Calculated properties

LiZnNiF6 [P42nm] was studied in r2SCAN+U, where its m_h* (ab plane) equals 2.6 m0.
SrMnCoP₂ [I4̄m2, #119] was studied in r²SCAN, where its minimum cobalt–phosphorus bond distance d_min equals 2.30 Å, its minimum manganese–phosphorus bond distance d_min equals 2.30 Å and its minimum strontium–phosphorus bond distance d_min equals 3.23 Å.
Cs₂NiP₂ [Cmcm, #63] was studied in r2SCAN+rVV10, where its average volume of cesium atoms by Bader partitioning equals 36.2 Å^3, its average volume of nickel atoms by Bader partitioning equals 14.9 Å^3 and its average volume of phosphorus atoms by Bader partitioning equals 29.1 Å^3.
Ba₂ZnIn₇ [P4̄m2, #115] was studied in r²SCAN, where its per-atom electron population of the occupied In(5p) states equals 2.4 and its occupied In 5p band center relative to the Fermi level equals -2.72 eV.
Within r²SCAN, D022 Pd₃In is found to have a real part of the dielectric function at 633 nm of -8.3 and an imaginary permittivity ε″ at 633 nm of 21.
C₁₆H₁₄S₄ [P2₁/c, #14] was studied in r2SCAN+rVV10 shifted to the HSE06 gap, where its refractive index at 589 nm at 34° to the c axis equals 1.69, its refractive index at 589 nm in a direction 17° from the a axis equals 2.21 and its n (E ∥ b, λ = 589 nm) equals 2.29.
NbWO₄ [Cmmm, #65] was studied in r2SCAN+U, where its atomic volume equals 12.0 Å^3/atom.
Sr₄Sb₂S [Cmce, #64] was studied in r2SCAN+rVV10, where its S NQCC (absolute value) equals 6.02 MHz and its highest S NQR frequency equals 3.17 MHz.
Ba₃Si₆O₉N₄ [P3, #143] was studied in r²SCAN, where its effective mass of electrons in the (001) plane equals 0.48 m0 and its effective mass of electrons along the crystallographic c axis equals 0.42 m0.
Within r2SCAN+rVV10, C₁₂H₂₄MnN₁₀O₈ [P1̄, #2] is found to have an electric field gradient V_zz at Mn of -2.31 ×10²¹ V/m², a Mn-site field-gradient asymmetry parameter of 0.62, a Mn NQCC (absolute value) of 18.5 MHz and a highest Mn NQR frequency of 5.20 MHz.
Within r2SCAN+rVV10, KHgAlBr₄ [Imma, #74] is found to have an electric field gradient V_zz at K of 1.34 ×10²¹ V/m², a K-site field-gradient asymmetry parameter of 0.86, a K NQCC (absolute value) of 1.96 MHz, a highest K NQR frequency of 1.09 MHz, an electric field gradient V_zz at Al of -1.04 ×10²¹ V/m² and an Al-site field-gradient asymmetry parameter of 0.43.
CaNi₂CuGa₄ [R3̄m, #166] was studied in r²SCAN, where its density of states at the Fermi level equals 0.39 per eV per atom.